{"formula": "AlInSc2", "sg": "P4/mmm", "xc": "r²SCAN", "absorption of a small sphere in water (400 to 700 nm) [μm²/μm³]": 16, "absorption of a small sphere in water (700 to 1350 nm) [μm²/μm³]": 6.8}
{"formula": "InSr2", "sg": "Pnma", "xc": "r²SCAN", "absorption of a small sphere in water (400 to 700 nm) [μm²/μm³]": 32, "absorption of a small sphere in water (700 to 1350 nm) [μm²/μm³]": 6.9}
{"formula": "La2RhPt3Zn4", "sg": "P-4m2", "xc": "r²SCAN", "absorption of a small sphere in water (400 to 700 nm) [μm²/μm³]": 17, "absorption of a small sphere in water (700 to 1350 nm) [μm²/μm³]": 5.4}
{"formula": "AlZnPdHf", "sg": "F-43m", "xc": "r²SCAN", "absorption of a small sphere in water (400 to 700 nm) [μm²/μm³]": 17, "absorption of a small sphere in water (700 to 1350 nm) [μm²/μm³]": 5.0}